[RPBE//r2SCAN+rVV10] fluorinated monoclinic ZrO2(-111) surface at a F coverage of 18.0 nm⁻², reaction ZrH2* + 2 F* → Zr vacancy + ZrH2F2(g) at a top Zr atom (originally bonded to 6 F; already out on the surface, 6.4 Å from its lattice site), in a rebuilt form of the surface, 1.33 nm² cell (remark: not checked against measurements; includes a rearrangement of the surface; the surface has many rebuilt forms, and lower ones may exist; the surface is metastable, as it has a lower form): ΔE_des of the etch product = 0.36 eV